| Crystal | Space group | Theory | Remark | Highest phonon wavenumber at q = 0 (without LO–TO splitting) [cm-1] |
|---|---|---|---|---|
| GeHfO8Pb2 | Cmm2 | DFT-r2SCAN | without LO-TO splitting | 754 |